Simulation summary

a-InGaZnO4 (cooling rate 3 K/ps), O atom (bonded to 1 Ga and 3 Zn; 3.93 Å from the defect) at interstitial H (charge +1; as a hydroxyl; nearest metals Ga at 2.3 Å, Ga at 2.6 Å, In at 2.8 Å, In at 3.1 Å and In at 3.1 Å) by HSE06 on r²SCAN geometries (remark: such values missed their lab check; a learned potential made the glass) => oxygen-17 quadrupolar coupling C_Q -3.47 MHz
Ir(111), with a quarter layer of O in fcc hollows (2×2), surface Ir atom (bonded to O and 9 Ir, and to Si of the adsorbate; 1.1 Å below the adsorbate-free surface's top heavy atom; one of 2 alike) beside reacted trisilylamine (split into H4NSi3 (on Ir and O) and 5 × H (on Ir)), coverage 0.98 per nm² by RPBE ΔSCF on r²SCAN+rVV10 geometries (remark: its lab check passed, but had no case like this; other products may be lower) => binding energy of the Ir 4f7/2 photoemission line (zero at the Fermi level, calibrated using one measured line) 60.73 eV, binding energy offset of the iridium 4f7/2 photoemission peak from the substrate's own peak -0.08 eV
amorphous In-Ga-Zn-O (In:Ga:Zn = 1:4:1), In atom (bonded to 5 O; 4.00 Å from the defect) at an O vacancy (charge 0; the missing O was bonded to 3 Ga; nearest metals Ga at 1.4 Å, Ga at 1.6 Å, Ga at 2.1 Å, Ga at 2.8 Å and Ga at 3.4 Å) by HSE06 on r²SCAN geometries (remark: such values missed their lab check, which had only other elements; a learned potential made the glass) => indium-115 quadrupolar coupling C_Q -294 MHz
gaseous HCO⁺, singlet, cation of: formyl radical by ωB97X-D3(BJ) => C–O distance 1.102 Å, C–H distance 1.098 Å, H–C–O angle 180 °